In4 La4 S1 Se1 [C2/m, monoclinic] was studied in SevenNet-l3i5 (machine-learned potential), where its formation enthalpy equals -1.07 eV per atom. Ca1 N4 Sr1 Ti2 [P4mm, tetragonal] was studied in PET-OMat-S (machine-learned potential), where its formation enthalpy equals -1.44 eV per atom. Within PBEsol, Ge1 Ru6 Sn2 Zr3 [Immm, orthorhombic] is found to have a formation enthalpy of -0.60 eV per atom. Ti2SnS5Te [P1] was studied in SOGGA (remark: doubtful: it includes the strain energy of another functional's geometry), where its formation enthalpy equals -0.87 eV per atom.